Computed values

Q: What does r2SCAN give for ordered Sc0.5Al0.5N (R-3m) (remark: without LO-TO splitting)?
A: The top zone-centre optical mode is 702 cm⁻¹.

Q: What does LDA give for LaMnSi (P4/nmm) (spins alternating (001) planes)?
A: The calculated band gap is 0.00 eV.